{"formula": "trigonal ZrTe2(0001)/rhombohedral Al2O3(01-12) interface, fit 2", "xc": "r²SCAN+rVV10", "minimum distance across the interface d_min [Å]": 3.04, "dipole-induced potential shift at the interface [eV]": -0.232}
{"formula": "cubic CoGa(110)/hexagonal CdSe(11-20) interface", "xc": "r²SCAN+rVV10", "minimum distance across the interface d_min [Å]": 2.44, "dipole-induced potential shift at the interface [eV]": 0.456}
{"formula": "cubic Cr(110)/cubic SrS(100) interface, fit 2", "xc": "r²SCAN+rVV10", "minimum distance across the interface d_min [Å]": 2.51, "dipole-induced potential shift at the interface [eV]": 2.92}
{"formula": "hexagonal Ti3Se4(10-10)/cubic BeS(110) interface", "xc": "r²SCAN+rVV10", "minimum distance across the interface d_min [Å]": 2.22, "dipole-induced potential shift at the interface [eV]": -0.313}
{"formula": "R-3c AlF3(01-12) on P41212 SiO2(001)", "xc": "r²SCAN+rVV10", "minimum distance across the interface d_min [Å]": 1.67}
{"formula": "hexagonal ScB2(0001)/monoclinic ZrO2(110) interface", "xc": "r²SCAN+rVV10", "minimum distance across the interface d_min [Å]": 2.07, "dipole-induced potential shift at the interface [eV]": 1.65}
{"formula": "tetragonal In(101)/cubic K2Te(111) interface", "xc": "r²SCAN+rVV10", "minimum distance across the interface d_min [Å]": 3.31, "dipole-induced potential shift at the interface [eV]": 1.99}
{"formula": "hexagonal AuSn(10-10)/cubic NaCl(100) interface", "xc": "r²SCAN+rVV10", "minimum distance across the interface d_min [Å]": 3.23, "dipole-induced potential shift at the interface [eV]": 0.526}